DFT results

MS0 predicts that W_V (9-fold site) in orthorhombic MgV4O10 (Amm2, No. 38) (substituted fraction x = 1/12) has a net spin magnetization integrated over the cell of 7 μB and a max. atomic spin moment ms of 1.030 μB. LAK gives neutral V_Si (site 7 of 9) in monoclinic ordered Ge0.4375Si0.5625 (Cm, No. 8) (supercell size: 48 atoms, chemical potential limit: Ge-rich) (remark: doubtful: it includes the strain energy of another functional's geometry) a formation energy E_f of 4.26 eV. HSE predicts that triclinic PtSi4P4 (P1, No. 1) has a calculated largest spacing between adjacent energy levels near the Fermi level of 0.398 eV and a calculated highest occupied to lowest unoccupied eigenvalue gap of 0.398 eV. HSE gives a (100)-oriented tetragonal W2Al5 surface (P4/mbm, No. 127) (4.6 Å thick film) (remark: doubtful: it includes the strain energy of another functional's geometry) a specific surface energy of 2.13 J/m2. HSE predicts that a (10-10)-oriented hexagonal Mg3La3Pd2In surface (P-62m, No. 189) (6.5 Å thick film) has a D(E) averaged from about 0.2 eV below to about 0.2 eV above EF of 0.548 states/eV per atom. vdW-DF3-opt2 gives neutral Ti_Mo (site 3 of 3) in orthorhombic TiMo3Se8 (Pmm2, No. 25) (relative to the pure elements, supercell of 48 atoms) (remark: doubtful: it includes the strain energy of another functional's geometry) a formation energy E_f of -0.50 eV. GGA-PBEsol gives a (11-20)-oriented rhombohedral ordered Hf1.5Zr0.5CN surface (R3m, No. 160) (6.5 Å thick film) a D(E) averaged from about 0.2 eV below to about 0.2 eV above EF of 0.493 states/eV per atom. optPBE-vdW gives neutral Ru_Ti (site 2 of 2) in rhombohedral Ti3WRu4 (R-3m, No. 166) (32 atoms per supercell) a D(E) averaged from about 0.4 eV below to about 0.4 eV above EF of 0.728 states/eV per atom.